{"formula": "oxidation of the Si-H bond in the SiGeSn cluster model Si(SiH3)(SnH3)(OH)-H by aqueous peracetic acid", "case": "3 additional explicit water molecules, 1 M etchant, single-step oxidation, alternative to the lowest pathway found", "xc": "ωB97M-V/C-PCM//B3LYP-D4", "remark": "this method missed its lab check; probably too high, as this functional overestimates saddles with a long O-O bond", "Gibbs free energy barrier at 25 °C (largest rise from the reactants or any preceding minimum) [kJ mol⁻¹]": 138.7}
{"formula": "Si-Si bond-breaking attack of OH⁻(aq) on the SiH2(OH)-SiH2OH cluster model of silicon", "case": "microsolvated by 3 extra waters, 1 mol/L etchant, associative route, not the most favorable path found", "xc": "LC-ωPBE-D3(BJ)/SMD//B3LYP-D4", "remark": "this method missed its lab check", "Gibbs free energy barrier at 25 °C (largest rise from the reactants or any preceding minimum) [kJ mol⁻¹]": 70.0}